Calculated properties

1. Co2NiAg3 (P3m1, trigonal), +2% (0001) biaxial strain: DFT-PBEsol volume per atom 14.0 Å3/atom